Calculated properties

| formula | method | remark | minimum energy thermochemically required for the reaction at 0 K [eV] |
|---|---|---|---|
| electron-induced cleavage of a free Nb(SiH₃)Cl₄ molecule into neutral NbCl₄, the SiH₃⁺ fragment ion and 2 outgoing electrons | ωB97M-V//ωB97X-D3(BJ) | not checked against measurements | 9.34 |